First-principles data

The band of the symmetric Si-C stretch of CH3 bonded to Si (one mode per cell) at the reacting site after the step O-H* + SiMe3(NMe2) → O-SiMe3* + HNMe2 on α-cristobalite SiO₂(101) slab bearing 4.9 single silanols (≡Si-OH) per square nanometer of surface (A_cell = 1.6 nm²) was studied in r²SCAN+rVV10 (remark: the product may have lower forms), where its average length of the stretching bonds equals 1.861 angstrom and its Cartesian spring constant between the bonded atoms along the internuclear axis equals 15.1 eV/Å².
Within r²SCAN molecular dynamics, a primary Se recoil in WSe₂ (2H, struck atom bonded to 3 W, 150-atom supercell, T = 0 K, r2SCAN+rVV10 lattice, kick direction near 3° off [0001], 47° from pointing at a bonded neighbour, straight-line path 0.2 Å from the Se atom 3.3 Å in front, one run after a 42.8 eV kick) is found to have a PKA displacement at t = 62.37 fs of 2.40 angstrom, a PKA displacement at t = 92.64 fs of 2.60 angstrom, a PKA displacement at t = 138.68 fs of 2.63 angstrom, a PKA displacement at t = 209.48 fs of 2.21 angstrom, a PKA displacement at t = 311.07 fs of 1.35 angstrom and a PKA displacement at t = 462.72 fs of 0.93 angstrom.